Within r2SCAN meta-GGA, fcc Rh Σ9 (114)[1-10] symmetrical tilt grain boundary with Mg impurity (1 solute atom per 1.23 nm²) (remark: not checked against measurements; the host has moments that may be an artifact; the fracture surfaces are metastable) is found to have a free-surface segregation energy, ΔE$_{seg}$^FS, relative to substitutional solute in bulk Rh, with the solute where cleavage leaves it (negative = segregation favored) of -0.44 eV.

Ta at the coincidence interface of Rh(111) with Ta-terminated WC-type TaN(0001) (1.00 nm² of interface per solute atom, surface cell ratio 16:13, relative rotation 13.9°, residual TaN strain 1.5% / 1.5%) was studied in r2SCAN meta-GGA (remark: not checked against measurements; an idealized interface, with no sites tried inside the TaN; the host has moments that may be an artifact; the conductor would break within itself first), where its ΔE$_{seg}$^s, bulk Rh substitutional site → Rh fracture surface (negative if segregation is favored) equals -0.31 eV.